HSE gives a (0 1 0)-oriented surface of SnZnCu2Se2S2 (Fmm2) (terminated by ZnSnS2 over Se, from the bulk band edges) an ionization energy of 5.5 eV. HSE predicts that a (01-12)-oriented surface of strontium zirconium oxide (Sr2Zr7O16) (R-3) (terminated by half a layer of ZrO2 over O, from the bulk band edges) has an ionization energy of 7.2 eV. r²SCAN+rVV10 predicts that a (1 0 0)-oriented surface of SnBa2Te2S2 (P2_1/m) (terminated by Te over Te and Sn, from the bulk band edges) has an ionization energy of 5.2 eV. r²SCAN+U predicts that a (1 0 0)-oriented surface of gadolinium molybdenum oxide (GdMoO4) (I4_1/amd) (terminated by O over GdMoO2, from the bulk band edges) has an ionization energy of 4.8 eV. HSE gives a (1 0 0)-oriented surface of CaTe2O5 (P2_1/c) (terminated by O over Te, from the bulk band edges) an ionization energy of 7.6 eV. r²SCAN predicts that the (100) surface of K2VO2F3 (Pnma) (ending in 2 O over K, F, V and KF, from the bulk band edges) has an ionization energy of 6.8 eV. r²SCAN+U gives a (1 0 1)-oriented surface of SrVAs2O8 (C2/m) (terminated by O over O and 2 O, from the bulk band edges) an ionization energy of 7.1 eV. HSE gives the (001) surface of Y2Mo3O12 (Pba2) (ending in O over Mo and O, from the bulk band edges) an ionization energy of 9.9 eV. r²SCAN predicts that a (1 0 0)-oriented surface of double perovskite NbScBa2O6 (Fm-3m) (terminated by ScNbO4 over Ba2O2, from the bulk band edges) has an ionization energy of 6.2 eV. r²SCAN predicts that the (001) surface of SrZnTi2O6 (C2/c) (ending in half a plane of O over half a plane of O, Ti, O, SrZn, O, Ti, 2 O, 2 O and Ti, from the bulk band edges) has an ionization energy of 6.4 eV. HSE gives a (01-11)-oriented surface of dicesium cerium hexachloride (P-3m1) (terminated by 2 Cl over Cl, from the bulk band edges) an ionization energy of 8.4 eV. HSE gives a (0 1 0)-oriented surface of Cs2PdBi2 intermetallic (Cmcm) (terminated by Cs over Cs and 2 Bi, from the bulk band edges) an ionization energy of 2.7 eV. HSE gives a (1 0 0)-oriented surface of nickel(II) selenite (Pnma) (terminated by 2 O over O, from the bulk band edges) an ionization energy of 8.3 eV. r²SCAN+rVV10 predicts that a (0 0 1)-oriented surface of magnesium cadmium selenide (Mg2Cd3Se5) (I-4m2) (terminated by half a layer of Cd over Se, Mg, Se, Cd, Se and Cd, from the bulk band edges) has an ionization energy of 6.0 eV. HSE predicts that a (1 0 0)-oriented surface of thallium europium molybdenum oxide (TlEuMo2O8) (P4/nnc) (terminated by 2 O over 2 O and TlEuMo2, from the bulk band edges) has an ionization energy of 8.2 eV. r²SCAN gives a (0 0 1)-oriented surface of gallium aluminum nitride (GaAl7N8) (Cm) (terminated by GaAlN2 over Al2N2, from the bulk band edges) an ionization energy of 6.2 eV. HSE predicts that a (1 1 0)-oriented surface of barium niobium oxide (Ba5Nb2O10) (Cmc2_1) (terminated by half a layer of Ba4O2 over O, from the bulk band edges) has an ionization energy of 4.8 eV. r²SCAN gives a (3 1 -1)-oriented surface of lithium rubidium molybdate (Cc) (terminated by O over O, from the bulk band edges) an ionization energy of 7.5 eV. HSE gives a (2 1 0)-oriented surface of magnesium tetraborate (Cmcm) (terminated by BO (out of B3O6) over BO, B2O5 (out of B3O6) and Mg, from the bulk band edges) an ionization energy of 8.0 eV. HSE predicts that a (3 1 0)-oriented surface of calcium dicarbide (I4/mmm) (terminated by half a layer of CaC2 over CaC2, from the bulk band edges) has an ionization energy of 6.0 eV. r²SCAN gives the (100) surface of TiGeO4 (I-4m2) (ending in TiGeO4 over TiGeO4, from the bulk band edges) an ionization energy of 7.4 eV. r²SCAN gives a (1 0 1)-oriented surface of α-tellurium(IV) oxide (P4_12_12) (terminated by Te over O, from the bulk band edges) an ionization energy of 6.5 eV. r²SCAN predicts that a (1 0 1)-oriented surface of NdPS (Pnma) (terminated by Nd over Nd and S, from the bulk band edges) (remark: 4f levels left out) has an ionization energy of 4.0 eV. r²SCAN+rVV10 predicts that the (110) surface of Cu2Ga2Te3S (C2) (ending in Te over Ga, from the bulk band edges) has an ionization energy of 4.9 eV.